antiperovskite La3SnC / DFT-r2SCAN / incompressibility: 66 GPa
Sr3Fe2HfO9 (P-3m1, No. 164) / r2SCAN+U / incompressibility: 163 GPa
Sr2Zn6Ge3 (P-62m, No. 189) / DFT-r2SCAN / incompressibility: 63 GPa
Ti6O2N (Pnnm, No. 58) / DFT-r2SCAN / incompressibility: 199 GPa
CsKCd2Sb2 (P-3m1, No. 164) / r2SCAN+rVV10 / incompressibility: 25 GPa
GdWB4 (Pbam) / DFT-r2SCAN / incompressibility: 225 GPa
Ba2PtSe (R-3m, No. 166) / r2SCAN+rVV10 / incompressibility: 41 GPa
Cu6CrO8 (Pm-3, No. 200) / r2SCAN+U / incompressibility: 170 GPa
α-CsSO2F / DFT-r2SCAN / incompressibility: 16 GPa
Ni2AgSn4 (R-3m, No. 166) / DFT-r2SCAN / incompressibility: 91 GPa
Sr2Ca2Sb2S (I4/mmm, No. 139) / r2SCAN+rVV10 / incompressibility: 42 GPa
ZrMn12 (C2) / DFT-r2SCAN / incompressibility: 67 GPa
La4Sc (I4/mmm, No. 139) / DFT-r2SCAN / incompressibility: 26 GPa
La4YBi5 (I4/m, No. 87) / r2SCAN+rVV10 / incompressibility: 54 GPa
HfGaAl2 (I4/mmm, No. 139) / DFT-r2SCAN / incompressibility: 116 GPa
Zr8In (I4/mmm) / DFT-r2SCAN / incompressibility: 94 GPa
La4Ni2In3 (P2/m, No. 10) / DFT-r2SCAN / incompressibility: 52 GPa
SrSn2S4 (Pnma, No. 62) / r2SCAN+rVV10 / incompressibility: 40 GPa
Sb8S9 (R-3m, No. 166) / r2SCAN+rVV10 / incompressibility: 33 GPa
BaCr2S3 (Cmcm) / DFT-r2SCAN / incompressibility: 37 GPa
ScZr2Nb (P4/mmm, No. 123) / DFT-r2SCAN / incompressibility: 85 GPa
Sr2Ir (Fm-3m, No. 225) / DFT-r2SCAN / incompressibility: 41 GPa
Sm2Fe3Si5 (P4/mnc, No. 128) / DFT-r2SCAN / incompressibility: 124 GPa
Ba3Au4Si4 (C2/m, No. 12) / DFT-r2SCAN / incompressibility: 66 GPa
C15H18N2 (P-1, No. 2) / r2SCAN+rVV10 / incompressibility: 11 GPa
Ti5Zn2Sn (I4/mmm, No. 139) / DFT-r2SCAN / incompressibility: 115 GPa
TiV4Ga (Cmmm, No. 65) / DFT-r2SCAN / incompressibility: 125 GPa
MgMoRh6 (P4/mmm, No. 123) / DFT-r2SCAN / incompressibility: 237 GPa
AlVO3 (P1) / r2SCAN+U / incompressibility: 167 GPa
ScPt2ZnGa2 (P-3m1, No. 164) / DFT-r2SCAN / incompressibility: 134 GPa
K3CuP2S7 (P2_1/c, No. 14) / r2SCAN+rVV10 / incompressibility: 22 GPa
GeSi7 (P-43m) / DFT-r2SCAN / incompressibility: 94 GPa